With rev-vdW-DF2, we obtain for the band of the antisymmetric deformation of CH3 bonded to Al (4 modes per cell) at the reacting site after the step O-SiMe3* + AlMe3 → O-AlMe2* + SiMe4 (earlier: SiMe3(NMe2) binds at O-H and loses NMe2 as HNMe2) on (0001)-oriented α-Al₂O₃ with a hydroxylated surface (15.3 bridging OH sites/nm²) (A_cell = 1.4 nm²) (remark: such values missed their lab check in r2SCAN+rVV10; the product may have lower forms) an intensity-weighted average harmonic wavenumber of 1425 cm⁻¹. Calculations on an O atom (neighbours Zn at 1.97 Å (which has 4 O), Zn at 1.98 Å (4 O), Zn at 1.99 Å (4 O), In at 2.10 Å (5 O); 3.58 Å from the defect) at an O vacancy (charge +2; the missing O was bonded to 1 In and 2 Zn; nearest metals In at 2.1 Å, Zn at 2.3 Å, Zn at 2.4 Å, Zn at 3.1 Å and Zn at 3.1 Å) in amorphous In-Zn mixed oxide with a molar In-to-Zn ratio of 1:5 with LAK with a full core hole on r2SCAN geometries (remark: such values missed their lab check; a learned potential made the glass) yield an O K-edge XANES onset shift (same atom, with defect minus without) of -0.23 eV and an O K-edge XAS centroid shift vs. the same atom in the defect-free structure of 0.00 eV. With harmonic transition-state theory on rev-vdW-DF2, we obtain for cyclo[CH(SiI₂)CHCHCHCH]* + * → cyclo[CH(SiI)CHCHCHCH]* + I* on CoSi₂(110) (Co/Si-terminated) (remark: this method missed its lab check on barriers; no saddle, as the path falls straight to the products) a log10 of the reverse rate coefficient in s⁻¹ per surface site at 300 °C, for unit coverages of the reacting species of 11.5. With GGA-PBEsol, we obtain for the Co_n cluster (n = 6) on a clean wurtzite ZnO(10-10) slab (prior to any reaction with the substrate) (remark: the same calculation in r2SCAN+rVV10 missed its lab check; a larger cell may hold a lower, longer shape; rests on an intact structure that is metastable against reacting with the surface; the flat form isn't level) an energy of the heaped or upright form relative to the flat-lying form of -0.05 eV. Calculations on Sc on Si's site next to interstitial F in 4H-SiC (space group P63mc) (4H polytype, charge -1, spin 1/2, on the quasi-cubic site of Si, about C1 symmetry, nucleus: Sc with 1 F at 2.11 Å and 4 C at 2.11 to 2.26 Å, part of the defect, 2.26 Å from the atom with the most spin) with DD-PBE0 on HSE06 geometries (remark: this charge is never the stable one) yield a spin density integrated over the atom's Voronoi cell of 0.095 electrons. Calculations on the reaction Ru(acac)2(CO)2* → Ru(CH3C(O)CHC(CH2)O)(acac)(CO)2* + H* on Ru(0001) precovered with 23.9 B per nm² (1.59 nm² cell, acac: acetylacetonate) with RPBE//rev-vdW-DF2 (remark: the surface itself rearranges; the search may have missed a lower arrangement of the layer) yield an E_TS relative to the gas-phase reactant of 1.64 eV and a ΔE_a,app (covered − clean), with gas-phase reference states of 1.06 eV. Calculations on the v_N-Zn_Al associate in wurtzite AlN (charge -2, atom: N with 3 Al at 1.83 to 1.86 Å and 1 Zn at 2.08 Å, 2.1 Å from the defect) with r²SCAN (remark: leaves out electrons in basins with no nucleus) yield a N Bader charge q (ground state) of -2.27 e and a Bader charge difference Δq of N (defective minus pristine crystal) of 0.14 e. With transition-state theory on RPBE with PBEsol's prefactor, we obtain for a single Mg adatom on Rh(111) (remark: the same calculation in r2SCAN+rVV10 missed its lab check on barriers; only a scale, as the barrier is under 3 kT) a per-path rate constant for hopping in the lowest-barrier direction at 25 °C of 1.3e+11 s⁻¹, a per-path rate constant for hopping in the lowest-barrier direction at 100 °C of 2.4e+11 s⁻¹, a per-path rate constant for hopping in the lowest-barrier direction at 250 °C of 4.8e+11 s⁻¹ and a per-path rate constant for hopping in the lowest-barrier direction at 400 °C of 7e+11 s⁻¹. With r2SCAN molecular dynamics, we obtain for the recoil ejection of H from the surface of initially bare β-Si3N4(10-10), then modified (added HF: 0.8 per nm²) (1.32 nm² slab at 0 K, H launched at 4.832 eV along the outward normal from 1.33 Å below the top atom, 1 bond to substrate N, single run) a force pulling the H atom back toward the surface at 1.9 fs of 5.13 eV/Å, a force pulling the H atom back toward the surface at 4.7 fs of 4.30 eV/Å, a force pulling the H atom back toward the surface at 12.92 fs of -0.01 eV/Å and a force pulling the H atom back toward the surface at 22.79 fs of 0.03 eV/Å. With PW6B95-D3(BJ)//ωB97X-D3(BJ), we obtain for the reactant complex of the gas-phase ligand exchange TiH2I2 + AlH3 → TiH3I + AlH2I (singlet) (remark: not checked against measurements) a H(298 K) − ΣH(free reactants, 298 K) of -191.0 kJ/mol. Calculations on an O atom (bonded to 1 Ga and 3 Zn; 3.31 Å from the defect) at an O vacancy holding one H (charge -1; as H on metal; the missing O was bonded to 1 Ga and 3 Zn; nearest metals Zn at 1.3 Å, Ga at 1.7 Å, Zn at 2.0 Å, Zn at 2.1 Å and Zn at 3.2 Å) in amorphous Ga-Zn oxide (Ga:Zn = 1:2) with HSE06 on r2SCAN geometries (remark: such values missed their lab check; a learned potential made the glass; it may ionize in a larger cell; metals trap two of the electrons, and in HSE06 such forms are almost never as stable as charge +1) yield a ¹⁷O quadrupole coupling C_Q (eQV_zz/h) of 3.63 MHz. Calculations on Al(CH₃)₃* dissociating to Al(CH₃)₂* + CH₃* on Al/Ni-terminated NiAl(110) carrying 1.2 preadsorbed iPr-dad per square nanometre (1.64 nm² cell, iPr-dad: 1,4-diisopropyl-1,4-diazabutadiene) with harmonic transition-state theory on RPBE//rev-vdW-DF2 (remark: the reactant is unbound in this method, so this means little) yield a lg(k_fwd/s⁻¹) at 200 °C of 10.1, a lg(k_fwd/s⁻¹) at 300 °C of 10.5 and a lg(k_fwd/s⁻¹) at 400 °C of 10.8.